Computed values

With r2SCAN on HSE06 geometries, we obtain for F incorporated on the O sublattice paired with Sn incorporated on the Si sublattice (F_O–Sn_Si) in α-quartz SiO2 (charge 0, spin 1/2, about C1 symmetry, nucleus: O with 2 Si at 1.62 to 1.63 Å, 3.15 Å from the atom with the most spin) a quadrupolar coupling constant χ of oxygen-17 of -5.11 MHz and an atomic spin population (Voronoi partitioning) of 0.039 electrons.